According to PBEsol, orthorhombic Al5 Rh6 Ti1 (space group Cmmm, no. 65) has a lowest zone-center optical phonon frequency (negative if imaginary) of 129.7 cm-1.